cubic indium(III) oxide, B incorporated on the O sublattice (BO), charge +5, B relaxed off the site, like an interstitial beside a vacancy, no free-carrier scattering, 1e20 defects/cm³, 300 K, relaxation-time approximation; PBEsol (partly with r2SCAN force constants) + T-matrix and Boltzmann transport (remark: the same calculation in r2SCAN missed its lab check on dopants that give free carriers; the defect's scattering is probably a little low); frequency below which phonons carry 50% of the heat 1.1 THz; mean free path below which phonons carry 50% of the heat 160 nm